Formula	Symmetry	Case	Functional	Result
Fe5Ga3Ge2	C2/m	-	r²SCAN	largest atomic moment 2.51 μB; magnetisation 0.00 T; size of the spin polarisation at Fermi level 0.00 %; lead of parallel spins over the best other order -152 meV per magnetic atom
Cd2CaP2	P-3m1	temperature: 300, carriers: electrons, doping: 19	r²SCAN	mobility of electrons at 300 K by AMSET along the second-best axis 430 cm²/(V s); share of polar phonons in the pure crystal's scattering of electrons at 300 K 99 %; rate at which polar phonons scatter electrons in the pure crystal at 300 K 26.9 per ps; mobility with 10¹⁹ electrons per cm³ at 300 K by AMSET 315 cm²/(V s); conductivity with 10¹⁹ electrons per cm³ at 300 K by AMSET 505 S/cm; peak power factor with electrons at 300 K by AMSET along the best axis 15.9 μW/(cm K²)
Sr2TmTaO6	P21/c	(001) surface	r²SCAN	surface energy 1.25 J/m²
Ga3Mn2	P-3m1	-	r²SCAN	formation energy -0.15 eV per atom
ordered chalcopyrite zinc tin diphosphide	-	-	r²SCAN	lattice thermal conductivity in its best direction at 300 K by the Boltzmann equation in r2SCAN 38.78 W/(m K)
In2CS	I-42d	-	r²SCAN	lattice thermal conductivity in its best direction at 300 K by the Boltzmann equation in r2SCAN 16.64 W/(m K)
Ni2SrGe	P63/mmc	-	r²SCAN	volume 19.0 Å³ per atom
V2Ti2C3	C2/m	-	r²SCAN	shear modulus 157 GPa; Young's modulus 378 GPa
spinel nickel orthogermanate	-	-	r²SCAN+U with the gap of HSE06, with independent particles	film's extinction coefficient k at 193 nm 0.73; film's refractive index n at 193 nm 2.07
C15 NaPt2	Fd-3m	-	r²SCAN, from the Fermi surface	mean plasma frequency 5.59 eV
calcium scandium oxide	Pnma	temperature: 300	r²SCAN	lattice thermal conductivity along c at 300 K by the Boltzmann equation in r2SCAN 4.77 W/(m K)
Zn5Rb2Sb4	Cmcm	-	r²SCAN+rVV10	density 5.68 g/cm³; energy above competing phases -2 meV/atom; cohesive energy 2.24 eV/atom; states at Fermi level 0.02 per eV per atom